First-principles data

r2SCAN gives ScZrV2P2 in No. 107 an electronic density of states near the Fermi level (within about 0.2 eV) of 0.391 states/eV per atom.